DFT results

Task: estimate the optB88-vdW result for BaTiN2 (I-42d) (at 10 GPa).
Answer: calculated min. direct gap 1.975 eV

Task: estimate the RS-DDH result for Rb2K3AuO2Te (Pmm2) (on the lattice of Rb2K3AgO2Te).
Answer: calculated min. direct gap 3.661 eV

Task: estimate the PBEsol result for ScAuGe (F4̄3m) (keeping the ScAuSn lattice) (remark: doubtful: the gap is so narrow that the bands may be crossed or inverted).
Answer: calculated min. direct gap 0.100 eV

Task: estimate the HSE06 result for InPO4 (F-43m).
Answer: calculated min. direct gap 5.159 eV

Q: What does vdW-DF3-opt2 give for Ba₂SeH₂ (P3̄m1) (pressurized to 8 GPa)?
A: The calculated min. direct gap is 1.657 eV.

Q: What does HSE06 give for CaGeTe2 (P4/mmm)?
A: The calculated min. direct gap is 1.074 eV.

Q: What does r2SCAN+rVV10 give for α-platinum dioxide (P3̄m1)?
A: The calculated min. direct gap is 2.317 eV.

Q: What does HSE06 give for InGa₄P₄Sb (R3m) (+4.5% shear deformation between [112̄0] and [11̄00])?
A: The calculated min. direct gap is 0.377 eV, the energy relative to the unstrained structure is 7.211 meV atom⁻¹ and the shear stress component is 2.240 GPa.